Simulation summary

DFT-r2SCAN gives an Al–vacancy defect pair (Al_Sc–V_O) in cubic scandia (charge +2, on the Sc site with 6 O at 2.08 to 2.16 Å) an O Bader charge averaged over 2 atoms located 1.8 Å from the center of the defect of -1.50 e, an atoms-in-molecules (AIM) charge of one oxygen atom 2.3 Å from the defect's center of -1.48 e, an atoms-in-molecules (AIM) charge of one oxygen atom 2.5 Å from the defect's center of -1.48 e, a Sc Bader charge averaged over 2 atoms located 2.8 Å from the center of the defect of 2.03 e, an atoms-in-molecules (AIM) charge of one oxygen atom 2.8 Å from the defect's center of -1.49 e and an atoms-in-molecules (AIM) charge of one oxygen atom 3.1 Å from the defect's center of -1.39 e.
r2SCAN on r2SCAN+rVV10 geometries gives an O atom (bonded to C, and to 2 Ga of the surface) of intact adsorbed acetic acid on clean (010) surface of β-Ga2O3 (coverage 0.73 per nm²) (remark: the surface is metastable, as it has a lower form; at best metastable, as a reacted form is lower; a bond of the surface opens) a ground-state partial charge on O from Bader analysis of -1.23 e, a Bader charge of O with the core hole (hole charge included) of -0.74 e and a core-hole-induced increase in the adsorbate's Bader electron count (overestimates CT) of 0.38.
r2SCAN on r2SCAN+rVV10 geometries gives an O atom (bonded to C and Al; accepting an H bond from N) of intact adsorbed AlMe2(OiPr) on TiN(111) with a complete NH monolayer at the would-be N positions (coverage 1.08 per nm²) (remark: an idealized termination) a ground-state partial charge on O from Bader analysis of -1.37 e.
r2SCAN on r2SCAN+rVV10 geometries predicts that a surface O atom (bonded to H and Zn; accepting an H bond from O; 0.6 Å above the adsorbate-free surface's top heavy atom) beside the adsorbed product of the step O-H* + ZrCp(NMe2)3 → O-Zr(C5H5)(NMe2)2* + HNMe2 on hydroxylated w-ZnO(0001) with a bridging OH coverage of 5.6 nm⁻² (coverage 0.92 per nm²) (remark: the slab has an unscreened polarization field; the product may have lower forms) has a ground-state partial charge on O from Bader analysis of -1.29 e and a Bader charge of O with the core hole (hole charge included) of -0.81 e.
DFT-r2SCAN predicts that Al on Y's site next to a vacancy of O in cubic Y2O3 [Ia-3] (charge 0, on the Y site with 6 O at 2.25 to 2.33 Å, atom: O with 1 Al at 1.84 Å and 3 Y at 2.31 to 2.42 Å, 1.8 Å from the defect) has a ground-state q_Bader(O) of -1.59 e and a change in O Bader charge relative to the perfect crystal of -0.12 e.
r2SCAN on r2SCAN+rVV10 geometries predicts that a surface O atom (bonded to 2 H and Ga; donating 2 H bonds to O; 0.1 Å below the adsorbate-free surface's top heavy atom) beside the adsorbed product of the step O-H* + Si2Cl6 → O-Si(SiCl3)Cl2* + HCl (SiCl3 = trichlorosilyl) on GaN(0001) with OH (θ = 3/4) and H2O (θ = 1/4) coadsorbed on separate top-layer Ga atoms (coverage 0.95 per nm²) (remark: the slab has an unscreened polarization field; the surface is metastable, as it has a lower form; the product may have lower forms) has a ground-state partial charge on O from Bader analysis of -1.33 e and a Bader charge of O with the core hole (hole charge included) of -0.85 e.
DFT-r2SCAN predicts that a F–Mg defect pair (F_O–Mg_Zr) in monoclinic zirconium dioxide (charge -1, on the O site with 3 Zr at 2.05 to 2.16 Å) has an atoms-in-molecules (AIM) charge of one oxygen atom 3.7 Å from the defect's center of -1.36 e and an atoms-in-molecules (AIM) charge of one zirconium atom 4.0 Å from the defect's center of 2.64 e.
DFT-r2SCAN predicts that a Hf–Zr defect pair (Hf_La–Zr_La) in hexagonal lanthana (charge 0, on the O site with 4 La at 2.37 to 2.45 Å) has an O Bader charge averaged over 2 atoms located 3.8 Å from the center of the defect of -1.42 e, an atoms-in-molecules (AIM) charge of one lanthanum atom 4.0 Å from the defect's center of 2.10 e, an atoms-in-molecules (AIM) charge of one oxygen atom 4.0 Å from the defect's center of -1.42 e, an atoms-in-molecules (AIM) charge of one oxygen atom 4.4 Å from the defect's center of -1.42 e, an atoms-in-molecules (AIM) charge of one lanthanum atom 5.7 Å from the defect's center of 2.08 e and an atoms-in-molecules (AIM) charge of one lanthanum atom 5.8 Å from the defect's center of 2.08 e.